Simulation summary

rutile tin dioxide (space group P4₂/mnm), tantalum-zinc pair (TaSn–ZnSn), charge 0, spin 1/2, about Cs symmetry, nucleus: Sn with 6 O at 2.05 to 2.08 Å, 4.8 Å from the atom with the most spin, mean of 2 alike | r²SCAN on HSE06 geometries (remark: the isotropic part lacks core polarization) | isotropic ¹¹⁹Sn hyperfine coupling a 21.7 MHz | axial ¹¹⁹Sn hyperfine coupling b (A∥ = a + 2b) -0.62 MHz